Calculated properties

amorphous 10:1:1 indium-gallium-zinc oxide, O atom (of a hydroxyl; neighbours In at 2.17 Å (which has 6 O), Ga at 2.28 Å (6 O), In at 2.35 Å (5 O); H at 0.979 Å; 0.98 Å from the defect) at interstitial H (charge -1; as a hydroxyl; nearest metals In at 2.5 Å, In at 2.7 Å, In at 2.8 Å, Ga at 2.8 Å and Ga at 2.9 Å) by HSE06 on r2SCAN geometries (remark: such values missed their lab check; a learned potential made the glass; it may ionize in a larger cell; metals trap two of the electrons, and in HSE06 such forms are almost never as stable as charge +1) → ¹⁷O quadrupole coupling constant (C_Q) -5.39 MHz, electric-field-gradient (EFG) asymmetry η 0.86
T-phase (P42/nmc) Hf₀.₅Zr₀.₅O₂ (110) film with 6 layers of metal ions and vacuum on both sides, indexed on a 3.6 × 3.6 × 5.2 Å cell, Hf and Zr in alternate planes, with 2 × (O replaced by 2 F) on each face per 26 Å² cell by r2SCAN on r2SCAN+rVV10 geometries (remark: not checked against measurements; the bare film is only metastable; it may have no barrier to the lower form; only metastable) → ΔE_rxn per O exchanged for 2 F (clean-slab reference, HF consumed, H₂O formed, negative if favored) -2.812 eV
zinc blende aluminum arsenide, As-site B (B_As), neutral, 2 unpaired electrons by r²SCAN (remark: rough, as its electronic state depends on the k-points) → B off-centering distance d_off 0.08 Å
ZrN (Fm-3m), (111) surface, 15.9 Å slab, with a stepped cut in a cell of 6.49 × 6.49 Å at 60° by r²SCAN (remark: r2SCAN probably overstates the clean faces' magnetism) → E_vac − E_F (the lower of its 2 distinct values) 3.02 eV, E_vac − E_F (the higher of its 2 distinct values) 4.29 eV
gaseous VI, name: vanadium monoiodide by binary-encounter-Bethe (BEB) theory on Hartree-Fock orbitals with an ωB97M-V threshold (remark: not checked against measurements; its ionization threshold is unsure) → maximum total EI cross section 11.5 Å²
Ta(CH₃O)₂(NH₂)* → Ta(CH₃OH)(CH₃O)(NH)* on the N-terminated ε-TaN(10-11) surface by RPBE//rev-vdW-DF2 → forward barrier E_a,fwd, referenced to the adsorbed reactant 1.53 eV
amorphous InGaZnO₄ with an amorphous Al₂O₃ overlayer, O atom (bonded to 3 Al at 1.72 to 1.93 Å; 2.9 Å from the defect's centre; 2.9 Å into the amorphous Al2O3 from the interface) at an O vacancy with 2 N in place of 2 O beside it (charge +3; spin moment 1 μB; 0.5 Å into the amorphous Al2O3 from the interface) in a stack by PBEsol ΔSCF on HSE06 geometries (remark: atoms' shifts narrowly missed their lab check; one small model of the interface; the mean of any spin-split line; includes a wider rearrangement of the stack; an unsure alignment; atoms move off their sites) → O 1s binding energy shift with respect to the same atom without the defect 0.36 eV
the reaction SiCl3N(C(CH3)(NCH(CH3)2))(CH(CH3)2)* → SiCl2N(C(CH3)(NCH(CH3)2))(CH(CH3)2)* + Cl* on Ni/Si-terminated NiSi(010) (axes b < a < c) by optB88-vdW//rev-vdW-DF2 (remark: not checked against measurements; a lower, chelated state may have been missed) → energy of reaction with all species adsorbed separately -1.33 eV